[r2SCAN+rVV10] Ba3TiS5 (110) surface (I4/mcm, no. 140), a half-occupied layer of Ba2S2 termination above Ba: displacement of surface barium atoms away from the middle of the slab = -0.38 Å, displacement of surface sulfur atoms away from the middle of the slab = 0.02 Å
[r2SCAN] Ca2MgCrN4 (Pmn21), (010) surface, ending in Ca2N2 over MgCr: height of occupied surface states above the valence-band maximum (VBM) = 0.18 eV, isotropic part of the surface stress tensor (positive for tension) = 0.4 N/m
[r2SCAN] Cu3Au-type Pt3In (110) surface, a half-occupied layer of Pt termination above PtIn: isotropic part of the surface stress tensor (positive for tension) = 1.9 N/m
[r2SCAN with HSE06 band edges] SrV2O6 (strontium metavanadate) (C2/m, no. 12), O vacancy defect, site 4i at 0.02 0 0.68, in the growth that favours it most (remark: further charges may be stable; The perfect crystal gains by a distortion that a defect or a carrier set off in another calculation, so it is probably unstable at 0 K, and these numbers are for the undistorted form): E_form (EF at midgap) = 0.21 eV
[r2SCAN with HSE06 band edges] Ag2BeSnS4 (I-4, no. 82), F substitutional on S: number of unpaired electrons in the +1 charge state = 0.00, number of unpaired electrons in the 0 charge state = 1, number of unpaired electrons in the -1 charge state = 0.00
[RPA+ on HSE06's orbitals] 3C-silicon carbide, interstitial Ar diffusion, neutral (remark: r2SCAN's value in the smaller cell, where this and the later corrections are taken, differs from the larger cell's by 0.23 eV; this method missed its lab check): ΔEm for three-dimensional migration = 1.64 eV
[r2SCAN+rVV10 with HSE06 band edges] CuZn2AlTe4 (I-42m, no. 121), interstitial H, in the growth that favours it most: E_form (EF at midgap) = 1.68 eV
[r2SCAN] Ti2ZnGa3 (131) surface (Cmmm, no. 65), Ti2ZnGa3 termination above Ti2ZnGa3: γ_surf = 1.46 J/m^2
[r2SCAN with HSE06 band edges] zinc-blende beryllium sulfide (F-43m, no. 216), interstitial H, in the growth that favours it most: formation energy at the VBM for charge state +1 = 0.62 eV, formation energy at the VBM for charge state 0 = 3.38 eV, formation energy at the VBM for charge state -1 = 5.46 eV
[HSE06] YBiSe3 (P21/m), V on Y's site: charge-state transition level (0/-1) referenced to the VBM = 0.95 eV, charge-state transition level (0/-1) under the CBM = 0.97 eV
[r2SCAN] VO2(B) (C2/m), (010) surface, ending in VO2 over VO2: WF = 4.97 eV [experiment: VO2 (P21/c): work function 4.81 eV]
[HSE06] anti-Ruddlesden-Popper Ca4Sb2O (101) surface (I4/mmm, no. 139), CaO termination above Ca, from the bulk band edges: electron affinity χ = 1.09 eV
[r2SCAN+rVV10 with HSE06 band edges] MgCdTe2 (P-4m2, no. 115), In substitutional on Cd, in the growth that favours it most: formation energy at the VBM for charge state +1 = -1.03 eV, formation energy at the VBM for charge state -1 = 3.01 eV
[HSE06] rhombohedral barium titanate, Dy substitutional on Ba (remark: further charges may be stable; 4f levels left out): charge-state transition level (+1/0) referenced to the VBM = 3.65 eV, charge-state transition level (+1/0) under the CBM = 0.55 eV
[r2SCAN with HSE06 band edges] delafossite AgAlO2 (R-3m), interstitial Al (remark: further charges may be stable): number of unpaired electrons in the +3 charge state = 0.00, number of unpaired electrons in the +2 charge state = 1, number of unpaired electrons in the +1 charge state = 0.00
[r2SCAN] GdPtSb (110) surface (F-43m, no. 216), GdPtSb termination above GdPtSb, from the bulk band edges: electron affinity χ = 3.30 eV